Simulation summary

When LiTiNO (P6̄m2, no. 187) is calculated with LDA, the calculated band gap Eg is 0.6 eV.

When Sr3PdAs4 (Immm) (+2.4% biaxial strain in the (001) plane, other dimensions held) is calculated with r²SCAN, the density of states within about 0.2 eV of the Fermi energy is 0.236 states/eV per atom, the ΔE vs. the undeformed cell is 11.59 meV/atom and the average in-plane stress (tensile positive) is 2.694 GPa.

We ran r²SCAN on K₂YO₆I (Fm3̄m, no. 225) ((001) biaxial strain, ε = +1%) and found that its lowest q = 0 optical phonon frequency ν_opt (minus sign if imaginary) is 107.7 cm-1.

We ran MACE-MPA-0+D3(BJ) (machine-learned potential) on VF5 (Cc) (at 1 GPa) (remark: doubtful: it relaxed to a cell whose proportions differ from the given one's by over 8%; without LO-TO splitting) and found that its highest optical phonon frequency at Γ is 788 cm-1.

When MgBiO₃ (R3̄, no. 148) is calculated with HSE06, the average volume per atom is 13 A^3/atom.

We ran r²SCAN on In₆PSb₅ (C222, no. 21) ([100], [010] shear strain component = +2.25%) (remark: without LO-TO splitting) and found that its highest optical phonon frequency at Γ is 287 cm-1.

When LuTaN₂O (Pmc2₁, no. 26) is calculated with HSE06, the ΔHf is -2.0 eV/atom.

We ran LDA on LiTlCl2 (Cmcm) (-1.5% biaxial strain in the (010) plane) and found that its calculated band gap Eg is 3.0 eV.

When Ge₃Si (Pmma, no. 51) ((010) biaxial strain, ε = -3%) is calculated with PBEsol, the calculated band gap Eg is 0.0 eV.

We ran PBEsol on GeC (germanium carbide) (R3̄m, no. 166) ((0001) biaxial strain, ε = -0.5%) and found that its calculated Eg^dir is 1.809 eV.

When BeZnSeTe (R3m, no. 160) (uniaxially strained by +4.5% along [11̄00], zero transverse strain) is calculated with PBEsol (remark: doubtful), the average electronic part of the relative permittivity is 7.613 and the long-wavelength refractive index n∞ averaged over polarisation directions is 2.759.

When CdI2-type silicon(IV) sulfide is calculated with r2SCAN+D4, the calculated band gap Eg is 1.7 eV.

We ran LDA on TiZnGa (P6̄m2, no. 187) and found that its lowest q = 0 optical phonon frequency ν_opt (minus sign if imaginary) is 84.22 cm-1.

When YTiNb₂Ge₂ (P4mm, no. 99) (keeping the YScNb₂Ge₂ lattice) is calculated with HSEsol, the calculated band gap Eg is 0.0 eV.

When Mg3Y2O6 (R3m) is calculated with r²SCAN, the static k value is 12.

We ran TPSSh on GaAlB₂As₄ (Cm, no. 8) (keeping the GaAlB₂P₄ lattice) and found that its calculated Eg^dir is 1.273 eV.